1. Mo2C [Pbcn], molybdenum-site rhodium (Rh(Mo)), rich limits set by the pure elements or spontaneous vacancies, ignoring other compounds: r²SCAN (remark: not checked against measurements) dissolution energy of Rh from bulk Rh (Mo-rich) 0.90 eV, dissolution energy of Rh from bulk Rh (C-rich) 0.65 eV
2. TiSi2 [Cmcm], titanium-site palladium (Pd(Ti)): RPBE on r2SCAN geometries (remark: not checked against measurements) heat of solution of palladium (references: bulk Pd and bulk Ti) 2.37 eV
3. AlOs [Pm-3m], one Br atom captured by the Al monovacancy, Br next to 8 Os and 6 Al, including the vacancy's formation, Br taken from Br2 gas, removed Al referred to the pure element: r2SCAN+rVV10 on rescaled r2SCAN geometries (remark: not checked against measurements) E_sol (no ZPE) 5.37 eV, heat of solution with the ZPE correction calculated in r2SCAN 5.39 eV
4. V2N [P-31m], tin at an interstitial site (Sn(i)): RPBE on r2SCAN geometries (remark: not checked against measurements) dissolution energy of Sn, referenced to bulk Sn 7.15 eV
5. AlMo3 [Pm-3n], boron at an interstitial site (B(i)), most stable site, B next to 5 Mo and 2 Al, B taken from α-rhombohedral B: RPBE on rescaled r2SCAN geometries (remark: not checked against measurements) E_sol (no ZPE) 2.30 eV
6. extra Y atom in amorphous phosphosilicate with eight Si per P, charge +1, Fermi level at mid-gap, mean over cells' lowest sites: HSE06 on r2SCAN geometries (remark: not checked against measurements; the glass is a bond-switching model) solution energy with a gas-phase Y atom as reference -7.63 eV
7. PtAl2 [Fm-3m], Na on Al's site, rich limits set by the pure elements or spontaneous vacancies, ignoring other compounds: RPBE on r2SCAN geometries (remark: not checked against measurements) dissolution energy of Na from bulk Na (Pt-rich) 0.55 eV, dissolution energy of Na from bulk Na (Al-rich) 1.87 eV
8. MoP [P-6m2], molybdenum-site vanadium, rich limits set by the pure elements or spontaneous vacancies, ignoring other compounds: PBEsol on r2SCAN geometries (remark: not checked against measurements) dissolution energy of V from bulk V (Mo-rich) -0.33 eV, dissolution energy of V from bulk V (P-rich) -1.86 eV
9. Al2Cu [I4/mcm], copper-site scandium (Sc(Cu)): RPBE on r2SCAN geometries (remark: not checked against measurements) heat of solution of scandium (references: bulk Sc and bulk Cu) 1.33 eV
10. CoSi [P213], bromine at an interstitial site (Br(i)), most stable site, Br next to 3 Co and 3 Si, host Co displaced off the lattice sites, Br taken from Br2 gas: r2SCAN+rVV10 on rescaled r2SCAN geometries (remark: not checked against measurements; the small cell strains the interstitial, raising its energy) E_sol (no ZPE) 11.04 eV, heat of solution with the ZPE correction calculated in r2SCAN 11.07 eV
11. TiSi [Pnma], Cr on Ti's site, rich limits set by the pure elements or spontaneous vacancies, ignoring other compounds: r²SCAN (remark: not checked against measurements) dissolution energy of Cr from bulk Cr (Ti-rich) 1.87 eV, dissolution energy of Cr from bulk Cr (Si-rich) 0.26 eV
12. TaC [Fm-3m], carbon-site beryllium (Be(C)), rich limits set by the pure elements or spontaneous vacancies, ignoring other compounds: RPBE on r2SCAN geometries (remark: not checked against measurements) dissolution energy of Be from bulk Be (Ta-rich) 1.35 eV, dissolution energy of Be from bulk Be (C-rich) 1.77 eV
13. Nb4N3 [I4/mmm], interstitial Au: PBEsol on r2SCAN geometries (remark: not checked against measurements) dissolution energy of Au, referenced to bulk Au 5.06 eV
14. MoSi2 [I4/mmm], silicon-site rhodium (Rh(Si)), rich limits set by the pure elements or spontaneous vacancies, ignoring other compounds: r²SCAN (remark: not checked against measurements; may not be converged with the cell's size) dissolution energy of Rh from bulk Rh (Mo-rich) 2.00 eV, dissolution energy of Rh from bulk Rh (Si-rich) 2.71 eV
15. Al3Nb [I4/mmm], one Cl atom captured by the Al monovacancy, the lowest of the inequivalent Al sites, Cl next to 4 Nb and 8 Al, including the vacancy's formation, Cl taken from Cl2 gas, removed Al referred to the pure element: PBEsol on rescaled r2SCAN geometries (remark: not checked against measurements) E_sol (no ZPE) 2.64 eV, heat of solution with the ZPE correction calculated in r2SCAN 2.65 eV
16. Ta_i in a-SiCN:H ([H] = 39 at.%), charge 0, mean over cells' lowest sites: PBEsol on r2SCAN geometries (remark: not checked against measurements; the glass is a bond-switching model; this method may prefer other sites) heat of solution relative to bulk Ta 2.31 eV, solution energy with a gas-phase Ta atom as reference -6.62 eV
17. thallium interstitial in amorphous Al2O3, charge +2, Fermi level at mid-gap, mean over cells' lowest sites: PBEsol on r2SCAN geometries (remark: not checked against measurements; a learned potential made the glass; charge or spin leaves the guest in some cells; the glass settled further in some cells; this method may prefer other sites) heat of solution relative to bulk Tl 2.83 eV, solution energy with a gas-phase Tl atom as reference 0.44 eV
18. amorphous SiOCN with 11% H and one added Ir atom, charge +1, Fermi level at mid-gap, mean over cells' lowest sites: r²SCAN (remark: not checked against measurements; the glass is a bond-switching model) heat of solution relative to bulk Ir 3.72 eV, solution energy with a gas-phase Ir atom as reference -3.38 eV
19. NbSi2 [P6222], silicon-site iridium (Ir(Si)): optB86b-vdW on r2SCAN geometries (remark: not checked against measurements) heat of solution of iridium (references: bulk Ir and bulk Si) 1.31 eV
20. strontium interstitial in amorphous Si2N2O, charge 0, mean over cells' lowest sites: PBEsol on r2SCAN geometries (remark: not checked against measurements; a learned potential made the glass; the guest binds to a flaw of the glass in some cells; the glass settled further in some cells) heat of solution relative to bulk Sr -1.98 eV, solution energy with a gas-phase Sr atom as reference -3.79 eV
21. AlV2C [P63/mmc], zinc at an interstitial site (Zn(i)): optB86b-vdW on r2SCAN geometries (remark: not checked against measurements) dissolution energy of Zn, referenced to bulk Zn 2.68 eV
22. Ta4N5 [I4/m], nitrogen-site rhodium (Rh(N)), the lowest of the inequivalent sites, rich limits set by the pure elements or spontaneous vacancies, ignoring other compounds: RPBE on r2SCAN geometries (remark: not checked against measurements) dissolution energy of Rh from bulk Rh (Ta-rich) 1.15 eV, dissolution energy of Rh from bulk Rh (N-rich) 2.56 eV
23. Al3Ru2 [I4/mmm], aluminum-site tin (Sn(Al)), the lowest of the inequivalent sites: RPBE on r2SCAN geometries (remark: not checked against measurements) heat of solution of tin (references: bulk Sn and bulk Al) 1.19 eV
24. Ni2Al3 [P-3m1], Zn on Ni's site, rich limits set by the pure elements or spontaneous vacancies, ignoring other compounds: RPBE on r2SCAN geometries (remark: not checked against measurements) dissolution energy of Zn from bulk Zn (Ni-rich) 1.40 eV, dissolution energy of Zn from bulk Zn (Al-rich) -0.09 eV